Calculated properties

At the r2SCAN+rVV10 level, HCHO adsorbed on fluorinated monoclinic HfO2(-111), with 18.3 F per nm² (coverage 0.76 per nm², intact) (remark: the surface is metastable, as it has a lower form; a bond of the surface opens) shows a shortest adsorbate–surface O–Hf distance of 2.29 angstrom, a largest adsorption-induced change in C-O bond length of 0.018 angstrom and a largest adsorption-induced change in C-H bond length of -0.013 angstrom.